Simulation summary

La2YC (P-3m1) | r2SCAN meta-GGA | calculated band gap: 0.0 eV
La3Zn3Ga2 (Cmcm, #63) | r2SCAN meta-GGA | ratio of the second-greatest to the greatest of the three principal plasma energies: 0.92 | share of sunlight that a flat surface absorbs: 42 % | transmittance of daylight through a film 10 nm thick: 20 % | plasmonic quality −ε1/ε2 at 633 nm: 0.00 | reflectance at 633 nm: 57 % | contrast of the reflectance between polarisations at 633 nm: 4 points
Sr3P2 (I-42d) | phonons at Γ and the response to a field (r2SCAN+rVV10) | static permittivity, as AMSET was given it: 17.7 | polar phonon's effective energy: 28 meV
wurtzite-derived Zn3MoN4 | AMSET (on r2SCAN's bands) | mobility of electrons in the photodiode: 18.9 cm²/(V s)
GeSe2 (P-3m1, #164) | r2SCAN+rVV10 | volume: 23 Å³/atom
TlY5Se4 (I4/m, #87) | r2SCAN+rVV10 | net magnetic moment: 0.0 μB/atom
Cd3BeS4 (I-42m, #121), temperature: 300 | DFT (PBEsol) | lattice thermal conductivity along c at 300 K by the Boltzmann equation in PBEsol: 6.26 W/(m K)
Hf4N3 (R-3m, #166) | DFT (PBEsol) | net magnetic moment: 0.0 μB/atom
SrZrO3 (Pnma, #62) | PBE0 (remark: without LO-TO splitting) | highest zone-center phonon frequency: 800 cm-1
Zn2In2S5 (R3m, #160) | r2SCAN+rVV10 | shear modulus: 24 GPa | Young's modulus: 64 GPa
SrGaGeH (P3m1, #156), temperature: 300, grain: 20, mass of: Ge, mass: 124.0 | Boltzmann equation in r2SCAN+rVV10, with Ge's mass set to 124 | mean lattice thermal conductivity at 300 K by the Boltzmann equation in r2SCAN, with one element's mass changed: 7.26 W/(m K) | lattice thermal conductivity in its best direction at 300 K by the Boltzmann equation in r2SCAN, with one element's mass changed: 8.50 W/(m K) | lattice thermal conductivity in its worst direction at 300 K by the Boltzmann equation in r2SCAN, with one element's mass changed: 4.76 W/(m K) | ratio of the best direction's lattice thermal conductivity to the worst's at 300 K by the Boltzmann equation in r2SCAN, with one element's mass changed: 1.79 | mean lattice thermal conductivity with one isotope of each element at 300 K by the Boltzmann equation in r2SCAN, with one element's mass changed: 7.60 W/(m K) | mean width of the phonons, as a share of their frequency, at 300 K by the Boltzmann equation in r2SCAN, with one element's mass changed: 0.85 %
LuAlO3 perovskite | an optimally tuned hybrid (PBE-based, with a spin-orbit correction) | calculated excess of the least direct gap over the band gap, by the optimally tuned hybrid: 0.00 eV
Hf3InC2 (P63/mmc, #194) | the Boltzmann equation for a metal (r2SCAN, scaled by Ziman's formula, with PBEsol's spin-orbit correction) | phonon-limited resistivity at 77 K by Ziman's formula in r2SCAN, with any correction for spin-orbit coupling: 2.78 μΩ cm
Lu3Th (P63/mmc, #194) | r2SCAN meta-GGA | formation energy: 0.0 eV/atom
FeCoSn2(10-1) surface (P2/m, #10) | DFT (PBEsol) | surface energy: 1.3 J/m2
Lu2UO6 (P321, #150) | r2SCAN meta-GGA | bulk modulus: 140 GPa
chalcopyrite CuGaS2, temperature: 600, bands: hse06, carriers: electrons, doping: 19 | AMSET without the carriers' screening of phonons (r2SCAN's bands fitted to HSE06's, with spin-orbit coupling) | mobility of electrons at 600 K by AMSET: 156 cm²/(V s) | mobility of electrons at 600 K by AMSET along the second-best axis: 152 cm²/(V s) | share of polar phonons in the pure crystal's scattering of electrons at 600 K: 92 % | rate at which polar phonons scatter electrons in the pure crystal at 600 K: 46.2 per ps | mobility with 10¹⁹ electrons per cm³ at 600 K by AMSET: 101 cm²/(V s) | conductivity with 10¹⁹ electrons per cm³ at 600 K by AMSET: 162 S/cm
double perovskite Cs2NaTbCl6 | r2SCAN+rVV10 | density: 3.62 g/cm³ | energy above competing phases: -29 meV/atom
Ag2BeSnS4 (I-4, #82) | r2SCAN meta-GGA | net magnetic moment: 0.0 μB/atom
Ag2S (Cmcm, #63) | HSEsol | calculated least direct gap: 1.98 eV | density: 6.71 g/cm³; vs experimental value: Ag2S (acanthite, P21/c): density 7.2 g/cm³ (printed as specific gravity); Ag2S (low-temperature monoclinic, P21/c): band gap 1.0 eV (298 K)
Cu3TiSe4 (P-43m, #215) | phonons alone in r2SCAN, at 300 K | mean free path of electrons at 300 K in r2SCAN: 1.7 nm
Li2Ta4O11(10-14) surface (R-3c, #167) | r2SCAN+rVV10 | surface energy: 1.3 J/m2
Ni2MnGa (I4/mmm, #139), gap: HSE06, wavelength: 365, period: 100, width: 30, height: 150 | an index that was given by hand (remark: with an index that was given by hand) | wire-grid extinction ratio at 365 nm: 24.3 dB | wire-grid transmittance at 365 nm: 66 % | film's refractive index n at 365 nm: 1.93 | film's extinction coefficient k at 365 nm: 2.59
matsubaraite (Sr4Ti5Si4O22) (C2/m, #12), (20-3) surface | r2SCAN meta-GGA (remark: may be polar) | surface energy: 1.2 J/m2